Computed values

| Formula | Symmetry | Theory | Result |
|---|---|---|---|
| In4 Mg2 Sn1 Zr1 | No. 139 | r2SCAN | avg. Bader vol. (Mg) 7.7 Å³; avg. Bader vol. (Zr) 21.9 Å³; avg. Bader vol. (In) 29.6 Å³; avg. Bader vol. (Sn) 28.8 Å³ |
| Au2 Pd5 Y1 | No. 55 | r2SCAN | real dielectric function ε_1(633 nm) -4.8; Im(ε) at 633 nm 19 |
| Li2ZnSnF6 | R3 | r2SCAN | heat of formation -2.69 eV/atom |
| ScHf4N4 | I4/m | r2SCAN | plasma frequency 4.13 eV; rms electron group velocity at E_F 5.13 ×10⁵ m/s; ρ_0 × λ 16.1 ×10⁻¹⁶ Ω m²; plasma frequency along the direction where it is lowest 3.79 eV; maximum plasma frequency 4.73 eV; resistivity × MFP along the best axis 13.7 ×10⁻¹⁶ Ω m² |
| Ni3Ge2S2 | R-3m | r2SCAN | B_0 90 GPa |
| Au1 Br4 Cs2 | No. 123 | r2SCAN+rVV10 | effective mass of electrons in the (001) plane 3.4 mₑ |
| Cl3 H3 Lu1 N1 | No. 2 | r2SCAN+rVV10 | per-atom electron population of the occupied Lu(5d) states 1.3; Lu 5d-band center vs. VBM (occupied states) -1.84 eV; per-atom electron population of the occupied Lu(4f) states 14; Lu 4f-band center vs. VBM (occupied states) -2.49 eV; per-atom electron population of the occupied N(2p) states 4.3; N 2p-band center vs. VBM (occupied states) -4.24 eV |
| manganese pyroantimonate | No. 227 | r2SCAN+U | per-atom electron population of the occupied O(2p) states 5.1; O 2p-band center vs. VBM (occupied states) -4.18 eV |
| Cr1 F5 Tl2 | No. 123 | r2SCAN+U | principal EFG component V_zz at the Tl site 5.76 ×10²¹ V/m²; Tl-site field-gradient asymmetry parameter 0.25; principal EFG component V_zz at the Cr site 5.38 ×10²¹ V/m²; Cr-site field-gradient asymmetry parameter 0.00; magnitude of the Cr quadrupole coupling constant 19.5 MHz; highest nuclear quadrupole resonance frequency of chromium 9.76 MHz |
| Ga2 Pd1 Rh1 | No. 12 | r2SCAN | atomic volume 14.1 Å³ per atom |
| Ag1 Se4 Sr1 Te2 | No. 121 | r2SCAN+rVV10 | absorption cross section per unit volume of a small sphere in water from 400 to 700 nm 30 μm²/μm³; absorption cross section per unit volume of a small sphere in water from 700 to 1350 nm 9.0 μm²/μm³ |
| InCm₂SbO₇ | No. 74 | r2SCAN | magnitude of the Sb quadrupole coupling constant 155 MHz; highest nuclear quadrupole resonance frequency of antimony 45.6 MHz |
| As1 Cs2 P1 Yb2 | No. 99 | r2SCAN+rVV10 | avg. Bader vol. (Cs) 40.6 Å³; avg. Bader vol. (Yb) 19.4 Å³; avg. Bader vol. (As) 44.1 Å³; avg. Bader vol. (P) 41.9 Å³ |
| Cu3 Fe4 Mg1 O12 | No. 204 | r2SCAN+U | per-atom electron population of the occupied Cu(3d) states 9.1; centre of gravity of the occupied Cu 3d states with respect to the Fermi energy -4.35 eV; per-atom electron population of the occupied Fe(3d) states 5.6; centre of gravity of the occupied Fe 3d states with respect to the Fermi energy -6.01 eV; per-atom electron population of the occupied O(2p) states 5.1; centre of gravity of the occupied O 2p states with respect to the Fermi energy -3.38 eV |
| Cl5 F1 Nb1 Rb2 | No. 107 | r2SCAN+rVV10 | spacing between the uppermost valence band and the next one of like spin 2.33 eV |
| Ni3 Pd2 | No. 166 | r2SCAN | stiffness coefficient c11 315 GPa; stiffness coefficient c12 139 GPa; stiffness coefficient c13 112 GPa; stiffness coefficient c33 325 GPa; stiffness coefficient c44 69.5 GPa; stiffness coefficient c14 -29.2 GPa |
| Cl8 K2 Pb3 | No. 12 | r2SCAN+rVV10 | electron effective mass 0.65 mₑ |
| Al3 Au4 Sr2 Zn1 | No. 115 | r2SCAN | Fermi-level DOS projected onto Sr 4d orbitals (per eV per Sr atom) 0.66; Fermi-level DOS projected onto Au 5d orbitals (per eV per Au atom) 0.092; Fermi-level DOS projected onto Zn 3d orbitals (per eV per Zn atom) 0.008; Fermi-level DOS projected onto Al 3p orbitals (per eV per Al atom) 0.65 |
| Na2AmCl6 | P42/mnm | r2SCAN+rVV10 shifted to the HSE06 gap | n(E ⊥ c) at 589 nm 1.86; c-axis refractive index at 589 nm 2.03 |
| C₁₅H₁₄N₄O₆ | No. 2 | r2SCAN+rVV10 | shortest H–N distance 1.02 Å; shortest C–H distance 1.08 Å; shortest O–N distance 1.23 Å; shortest C–N distance 1.29 Å; shortest C–O distance 1.35 Å; C–C nearest-neighbor distance 1.36 Å |
| Ce1 Li2 S3 | No. 12 | r2SCAN shifted to the HSE06 gap | refractive index at 589 nm normal to the ab plane 2.77; b-axis refractive index at 589 nm 2.93; real part of the refractive index for E ∥ a at 589 nm 2.95 |
| Al2 Ir2 Mn1 Ni1 V2 | No. 115 | r2SCAN | magnitude of the V spin magnetic moment with spin-orbit coupling 1.11 μB; magnitude of the Mn spin magnetic moment with spin-orbit coupling 2.85 μB; magnitude of the Ni spin magnetic moment with spin-orbit coupling 0.62 μB; total spin moment (SOC included) 0.07 μB per formula unit |
| Am6 Np1 O12 | No. 148 | r2SCAN+U | per-atom electron population of the occupied Np(6d) states 1.5; centre of gravity of the occupied Np 6d states with respect to the Fermi energy -5.05 eV; per-atom electron population of the occupied Np(5f) states 3.6; centre of gravity of the occupied Np 5f states with respect to the Fermi energy -2.41 eV; per-atom electron population of the occupied Am(6d) states 1.2; centre of gravity of the occupied Am 6d states with respect to the Fermi energy -4.56 eV |
| C22H24CuN6O10 | P-1 | r2SCAN+rVV10 | atomic volume 9.4 Å³ per atom |